crystal  space group  case  theory  remark  surface energy [J/m²]
(10-10)-oriented hexagonal FeRu3 surface  P-6m2, No. 187  -  r2SCAN  -  2.84
(104)-oriented orthorhombic Mn9FeZnAl4B10 surface  Amm2, No. 38  -  r2SCAN  -  1.83
(012)-oriented orthorhombic Li2BaGe surface  Pmmn, No. 59  -  r2SCAN  perhaps lowered by a distortion  0.61
(312)-oriented cubic Fe6CoPt surface  Pm-3, No. 200  -  r2SCAN  -  2.30
(100)-oriented monoclinic TaOI2Cl surface  C2/m, No. 12  -  r²SCAN+rVV10  -  0.15
(101)-oriented α-cristobalite aluminum phosphate surface  -  -  r2SCAN  -  1.08
La2BeGeSiB  P63mc  (10-12) surface  PBEsol  -  1.38
(101)-oriented tetragonal Mg4Co2Pd5Sb4 surface  P-42m, No. 111  -  r2SCAN  -  0.79
(100)-oriented orthorhombic CsHgBi surface  Cmcm, No. 63  -  r2SCAN  -  0.12
(21-31)-oriented rhombohedral HfTiMn4 surface  R3m, No. 160  -  r2SCAN  -  2.17
tetragonal GeO2 (germanium dioxide)  I41/amd, No. 141  (100) slab  r2SCAN  -  1.12
(10-1)-oriented triclinic Cs8VAs14O3F surface  P1, No. 1  -  r²SCAN+rVV10  -  0.16
(10-10)-oriented trigonal MnFeSc2O6 surface  P31m, No. 157  -  r2SCAN  -  1.18
rhombohedral LiScO2 (lithium scandate)  R-3m, No. 166  (10-14) slab  r2SCAN  -  0.96
(001)-oriented monoclinic Cs4Cd5PdS8 surface  C2, No. 5  -  r²SCAN+rVV10  -  0.26
(110)-oriented tetragonal AgHg2InTe4 surface  P-42m, No. 111  -  r2SCAN  -  0.22